Computed values

crystal  symmetry  case  theory  remark  result
Ca7Al4Ge6  Cmmm  element: H  r2SCAN  -  calculated energy gap Eg of the hydrogen-filled host 0.00 eV
cubic TaNbWOs intermetallic  F-43m  -  r2SCAN  -  D_calc 16.46 g/cm^3; signed distance to the hull of all other phases (positive above) 4 meV atom⁻¹; cohesive energy (E_coh) 7.90 eV per atom; electronic density of states at the Fermi level N(EF) 0.25 per eV per atom
RbLa4InSb2Te2  R-3m  (10-17) surface  r²SCAN+rVV10  -  work function φ 3.02 eV
In2AlO4F  Pnma  -  r²SCAN+rVV10  -  net magnetization 0.00 Bohr magnetons per atom
orthorhombic Nb3Ni2Si (niobium nickel silicide)  Cmcm  (0 1 0) facet, non-spin-polarized  r2SCAN  -  γ_surf 2.49 J/m^2
hexagonal AgSe (silver selenide)  P6_3mc  (10-11) facet  r2SCAN  -  γ_surf 0.10 J/m^2
rhombohedral TaAl2B4 (tantalum aluminum boride)  R-3m  (0001) facet  r2SCAN  -  work function φ 4.41 eV
triclinic HgIn6Te4 (mercury indium telluride)  P-1  (0 1 1) facet  r²SCAN+rVV10  -  γ_surf 0.41 J/m^2
β-tantalum oxynitride  P2_1/c  -  r2SCAN  -  bulk modulus 292 GPa
LiZnAlS3  P21  (101) surface  r2SCAN  -  VBM depth below vacuum 6.39 eV
B2 InRh  -  -  PBEsol  -  formation energy -0.43 eV per atom
hexagonal BeTiN2 (beryllium titanium nitride)  P6_3mc  -  HSE06  -  calculated lowest direct bandgap 2.96 eV
triclinic Cs2Mg25H52 (cesium magnesium hydride)  P1  -  r²SCAN+rVV10  -  net magnetization 0.00 Bohr magnetons per atom
K2NiF4-type calcium orthogermanate  I4/mmm  -  RPA on RPBE's orbitals, for r²SCAN+rVV10's lowest face  -  E_surf (RPA) 1.04 J/m^2
CdAl4As4S  R3m  (11-20) surface  r2SCAN  -  γ_surf 0.76 J/m^2
Pr7Hf3H3Se15  P63/m  -  HSE06  4f levels left out  calculated band gap 0.73 eV